First-principles data

Task: estimate the LDA result for MnFe2CoNi8 in P4mm.
Answer: net moment 1.24 μB per atom